Computed values

* Ra2LaBiO6 (Fm-3m): DFT-r2SCAN formation energy -2.5 eV per atom
* TaVTc<sub>2</sub> intermetallic (No. 225): DFT-r2SCAN formation energy -0.5 eV per atom
* VInO<sub>4</sub>-V: DFT-r2SCAN formation energy -2.2 eV per atom
* Na<sub>2</sub>LiYBi<sub>2</sub> intermetallic (No. 115): r2SCAN+rVV10 formation energy -0.7 eV per atom